Simulation summary

O8SbZr3 (#1) was studied in r²SCAN, where its theoretical E_g equals 1.92 eV. Within r²SCAN, Cu7HfN16Ta7Tc (#12) is found to have a largest local moment of 2.17 μ_B, a net magnetization of 0.00 T and an energy of the lowest non-ferromagnetic order relative to the ferromagnetic state of -25 meV per magnetic atom. AlB2O6Y(10-14) (#148) was studied in r²SCAN, where its ionization energy equals 6.80 eV. Be2MgSe4Zn (#31) was studied in r²SCAN, where its mean atomic volume equals 20.7 Å³ per atom. In3Pd3RhZn (#227) was studied in r²SCAN+rVV10, where its heat of formation equals -0.54 eV/atom. ZrSiBi (P4/nmm) was studied in r²SCAN+rVV10, where its theoretical E_g equals 0.00 eV. Within r²SCAN, CaCu6La2(11-21) (#191) is found to have a work function of 3.18 eV. CuO3Si (#10) was studied in r²SCAN+U+rVV10, where its heat of formation equals -2.13 eV/atom. Within r²SCAN, the hydrogen interstitial in Pd20Sn13 (#5) is found to have a binding energy of an extra hydrogen atom to the host lattice of -0.28 eV, a relaxation volume of one H interstitial of 4.0 Å^3 and a ΔM_tot of the cell on adding one H atom of 0.00 μ_B. CdCu2S2Se2Si(100) (#5) was studied in band alignment (HSE06, as a correction to r²SCAN+rVV10), where its height of the HSE06 conduction band edge above the water reduction level at pH 7 equals 0.49 eV, its VBM offset below the O₂/H₂O redox level at pH 7 (HSE06) equals 0.18 eV and its min(HER margin, OER margin) at pH = 7 (HSE06, most stable surface) equals 0.18 eV. Bi3CsHf3Sn2 (#191) was studied in r²SCAN+rVV10, where its calculated density equals 9.37 g/cm3, its formation energy ΔE_cp relative to the most competing phases equals 114 meV per atom, its crystal binding energy relative to isolated atoms equals 4.22 eV/atom and its DOS at E_F equals 0.52 per eV per atom. Within r²SCAN, the hydrogen interstitial in HfIn4Lu15N20 (#160) is found to have a binding energy of an extra hydrogen atom to the host lattice of -1.12 eV, a relaxation volume of one H interstitial of 4.3 Å^3 and a ΔM_tot of the cell on adding one H atom of 0.00 μ_B. Within r²SCAN+rVV10, CuPt7Sn8Te8 (#1) is found to have a modulus of rigidity (G) of 54 GPa and a modulus of elasticity of 138 GPa. Within r²SCAN, filled beta-Mn-type Mo3NPt2(110) (slab: large) is found to have a r²SCAN adsorption energy of C of 1.18 eV, a r²SCAN adsorption energy of O of -1.36 eV and a r²SCAN adsorption energy difference ΔE_C* − ΔE_O* of 2.54 eV. Within r²SCAN, RuPt (R-3m) is found to have a heat of formation of -0.01 eV/atom. Within HSE, KLi2O2Rb (#12) is found to have a theoretical E_g of 4.10 eV.